Calculated properties

Crystal	Case	Theory	Remark	Ru 3d5/2 CLS relative to the substrate component [eV]
clean RuAl(110) surface	surface Ru atom (bonded to 6 Al and 4 Ru, and to C and W of the adsorbate; 0.1 Å above the adsorbate-free surface's top heavy atom; one of 2 alike) beside reacted W(CO)6 (split into C4O4W (on Al and Ru) and 2 × CO (on Ru)), θ = 1.00 nm⁻²	PBEsol ΔSCF on r2SCAN+rVV10 geometries	its lab check passed, but had no case like this; other products may be lower	0.45